We ran r2SCAN on Hf6Pd7Al16 in Fm-3m and found that its total magnetic moment per atom is 0.00 μ_B/atom.

When Li<sub>5</sub>Ge<sub>2</sub> in R-3m, rhombohedral is calculated with r2SCAN, the theoretical density is 2.89 g/cm³, the E<sub>hull</sub> (compound itself excluded from the hull) is 0 meV atom⁻¹, the E<sub>coh</sub> is 2.62 eV/atom and the electronic DOS g(E<sub>F</sub>) is 0.14 per eV per atom.

We ran r²SCAN+rVV10 on PbTa(BF4)F6 in P1 and found that its theoretical density is 5.45 g/cm³ and its E<sub>coh</sub> is 5.24 eV/atom.

When BiCaK in P6<sub>3</sub>/mmc, hexagonal is calculated with r²SCAN+rVV10, the formation enthalpy is -0.83 eV/atom.

We ran r2SCAN on Na8Fe2O7 in R-3 and found that its formation enthalpy is -1.49 eV/atom.

We ran HSE06 on Rb<sub>2</sub>CsAs in P-3m1, trigonal and found that its calculated band-gap energy is 0.46 eV.

We ran r2SCAN on Sn<sub>4</sub>MnMo in I422, tetragonal and found that its maximum local magnetic moment is 3.63 μB, its μ<sub>0M</sub> is 0.33 T, its absolute DOS spin polarization at E<sub>F</sub> is 36 % and its magnetic energy difference ΔE = E<sub>other</sub> − E<sub>FM</sub> (lowest-energy other order) is 9 meV per magnetic atom.

We ran PBE on BiAgSCl<sub>2</sub> in Cmcm, orthorhombic and found that its theoretical density is 5.54 g/cm³, its E<sub>hull</sub> (compound itself excluded from the hull) is 6 meV atom⁻¹ and its E<sub>coh</sub> is 2.83 eV/atom.